Calculated properties

When dissociation of adsorbed cyclo[C(CH2)CHCHCHCH] into cyclo[C(CH)CHCHCHCH]* and H* on Ru(0001) is calculated with rev-vdW-DF2 (remark: this method missed its lab check), the activation barrier from the adsorbed reactant is 0.71 eV and the energy of the transition state relative to the gas-phase reactant is -3.10 eV.